ordered Sn0.125Si0.375Ge0.5 in #215, V_Ge^{×} center, 32-atom cell, chemical potentials of the pure elements | optB88-vdW (remark: doubtful: it includes the strain energy of another functional's geometry) | formation enthalpy: 1.55 eV
PtPBr in #156, V_P^{×} center, 27-atom cell, chemical potentials of the pure elements | DFT-r2SCAN (remark: doubtful: it includes the strain energy of another functional's geometry) | formation enthalpy: 2.20 eV